Task: estimate the r²SCAN-D4//ωB97X-D3(BJ) result for the gas-phase dissociation Cu(NHMe) → Cu + NHMe (remark: not checked against measurements).
Answer: BDE(0 K) 2.17 eV